First-principles data

With optB86b-vdW on r2SCAN geometries, we obtain for Bi on Pd's site in Pd2Si in P-62m (the lowest of the inequivalent sites, rich limits set by the pure elements or spontaneous vacancies, ignoring other compounds) (remark: not checked against measurements) a solution energy (Pd-rich, Bi from bulk Bi) of 2.37 eV and a solution energy (Si-rich, Bi from bulk Bi) of 1.36 eV.

With rev-vdW-DF2 on r2SCAN+rVV10 geometries, we obtain for one triplet O2 molecule in La₂Si₂O₇ (amorphous) (remark: not checked against measurements; a learned potential made the glass; the search can miss sites where the gas takes an electron or reacts; in some cells one of the path's saddles is unconfirmed, so the barrier may be too low, or a lower path may be missing, or the barrier is only a lower bound for its path) a barrier to permeation (highest point of the easiest path through the glass, relative to the free gas, median over 5 cells) of 1.80 eV and a barrier to diffusion (highest point of the easiest path through the glass, relative to the lowest site, median over 5 cells) of 1.66 eV.

Calculations on the reaction Cu(P(CH3)3)(acac)* → Cu(acac)* + P(CH3)3* on Al-terminated θ-CuAl2(001) precovered with 5.5 C2H5 per nm² (1.83 nm² cell, acac: acetylacetonate) with rev-vdW-DF2 (remark: this method missed its lab check on clean surfaces' barriers; the surface itself rearranges; an adsorbed state may be short-lived; it may split as it lands; the layer rearranges into a higher form than its reference, and a lower one may exist; a lower path, on which other bonds change too, may exist) yield an activation barrier from the adsorbed reactant of 0.69 eV.

Calculations on the etch step (*Ge)2(*GeH)Ge(OCH3) + HCl(g) → (*Ge)2GeCl(OCH3) + *GeH2 (HCl breaking the Ge-Ge dimer bond) on H-terminated Ge(100)-(2×1) (one H per dimer atom) (computational cell spanning 1.28 nm² in the surface plane) with HSE06-D3(BJ)//r2SCAN+rVV10 with a ωB97M-V cluster correction (remark: r2SCAN+rVV10 missed its lab check on barriers; a proton is already shared or passed in the adsorbed state) yield an activation barrier (from the adsorbed state) of 1.77 eV.

Calculations on N2H4 adsorbed on bare InP(110) (coverage 0.68 per nm², intact) with r2SCAN+rVV10 (remark: this method missed its lab check) yield an adsorption energy (negative if bound) of -1.37 eV.

With HSE06, we obtain for missing O atom near the interface of amorphous Al₂O₃ with amorphous SiO₂ (5.2 Å into the amorphous Al2O3 from interface 1, total charge +2, reaction: H in the O vacancy + H on a nearby anion → the vacancy + H2) (remark: one path at one site in one model; the vacancy has moved by the end; an end point may not be fully relaxed; may include a change elsewhere in the stack; not checked against measurements) a reverse barrier of 1.29 eV and a reaction energy (final less initial state) of -0.79 eV.

With r2SCAN+rVV10, we obtain for co-substituted antipolar Pbca-HfO₂ with La at a cation fraction of 3.12% and H at an anion fraction of 1.56% (stress-free, Hf₃₁LaO₆₃H SQS supercell, one configuration) an effective coordination number of H of 2.9 and a mean bond length of H of 2.090 Å.

With HISS, we obtain for V_O + 2 Cl near the a-SiO₂/a-InGaZnO₄ interface (1.3 angstroms inside the InGaZnO₄ (amorphous) from interface 1) (remark: one site in one model; its depth differs with its charge; not checked against measurements) a binding energy (positive if bound) relative to 2 free Cl atoms (charge +1 before and after) of 3.33 eV, a binding energy (positive if bound) relative to 2 free Cl atoms (charge 0 before and after) of 4.43 eV and a binding energy (positive if bound) relative to 2 free Cl atoms (Fermi level at the CBM of amorphous InGaZnO4) of 4.43 eV.

With B3LYP-D4/C-PCM, we obtain for the second transition state in the aqueous cleavage of the Zn-O bond of Zn(OH)(H2O)2-OIn(OH)2(H2O) (a cluster model of an oxide of In, Ga, Zn or Sn, such as IGZO or ITO) by oxalic acid (3 further explicit waters, etchant at 1 mol/L, a path on which the metal first binds the new group; at this point: Zn-O forms) a magnitude of the imaginary frequency of 61 cm-1 and a Zn-O distance (forming bond) of 2.665 Å.

Calculations on the recoil ejection of F from the surface of H-terminated Si(110) (initially one H per surface Si) with 7.2 H atoms per nm² replaced by F (7.181 eV F recoil perpendicular to and away from the surface, site 0.03 Å below the outermost atom, 1 F–Si surface bond, cell area 1.25 nm², 0 K, one run) with r2SCAN molecular dynamics yield a gain in potential energy (at 6.55 fs) of 1.43 eV, a gain in potential energy (at 14.22 fs) of 3.07 eV, a gain in potential energy (at 23.14 fs) of 4.22 eV, a gain in potential energy (at 33.64 fs) of 5.00 eV, a gain in potential energy (at 48.64 fs) of 5.68 eV and a gain in potential energy (at 66.64 fs) of 6.01 eV.

With rev-vdW-DF2, we obtain for MoCl₄* on Si-terminated Mo₃Si(110) precovered with 8.9 Si*/nm² (1.35 nm² of surface per periodic cell) a net Bader charge on the adsorbate of -1.47 e, a work function change on adsorption of 0.30 eV and a highest harmonic wavenumber of the adsorbate of 309 cm-1.

With HSE06, we obtain for the Be_Al–Be_Al pair in w-AlN (lowest-energy structure taken separately for each charge) (remark: the pair may not be bound; not checked against measurements) a relaxation volume (charge -2, Fermi level at the valence band top) of -7.3 Å³, a relaxation volume (charge -2, Fermi level at the conduction band bottom) of -21.3 Å³, a slope of the formation energy with tensile biaxial strain in the (001) plane (charge -2, Fermi level at the valence band top) of -75 meV/%, a slope of the formation energy with tensile strain under uniaxial stress along [100] (charge -2, Fermi level at the valence band top, minimum over orientations) of -32 meV/% and a slope of the formation energy with tensile strain under uniaxial stress along [100] (charge -2, Fermi level at the valence band top, maximum over orientations) of -24 meV/%.